Calculated properties

With r2SCAN+rVV10, we obtain for orthorhombic BaY<sub>4</sub>Ga<sub>5</sub> (Cmcm, No. 63) a surface energy of the lowest termination of the easiest face of 0.27 J/m² and a work function of the lowest termination of the easiest face of 2.06 eV.
With r2SCAN meta-GGA, we obtain for tetragonal Sr<sub>2</sub>Hf<sub>3</sub>Te<sub>2</sub> (I4/mmm, No. 139) a surface energy of the lowest termination of the easiest face of 0.34 J/m² and a work function of the lowest termination of the easiest face of 2.47 eV.
Calculations on rhombohedral CsY<sub>4</sub>Th<sub>3</sub>As<sub>6</sub>Te<sub>2</sub> (R-3m, No. 166) with r2SCAN meta-GGA yield a surface energy of the lowest termination of the easiest face of 0.38 J/m².
With r2SCAN meta-GGA, we obtain for orthorhombic CaGe (Cmcm, No. 63) a surface energy of the lowest termination of the easiest face of 0.53 J/m² and a work function of the lowest termination of the easiest face of 2.00 eV.